Calculated properties

Task: estimate the SG4 result for Ti6Ga2Se in Fm-3m.
Answer: Poisson's ratio (Voigt–Reuss–Hill average) 0.343, aggregate compressional wave velocity VP 5.568 km/s, S-wave velocity of the polycrystalline material 2.725 km/s and elastic Debye temperature θD 352.0 K

Task: estimate the DFT (r2SCAN) result for Cs2ScRuO6 in Fm-3m.
Answer: Poisson's ratio (Voigt–Reuss–Hill average) 0.299, aggregate compressional wave velocity VP 5.936 km/s, S-wave velocity of the polycrystalline material 3.176 km/s and elastic Debye temperature θD 438.0 K